Simulation summary

r2SCAN predicts that Sc4Pt2Sn in P63/mmc has a mean Sc Bader volume of 11.7 Å³, a mean Pt Bader volume of 29.8 Å³ and a mean Sn Bader volume of 35.5 Å³.
r2SCAN predicts that Rh3Pd2B2 in C2/m has a mean Rh Bader volume of 14.2 Å³, a mean Pd Bader volume of 14.7 Å³ and a mean B Bader volume of 6.4 Å³.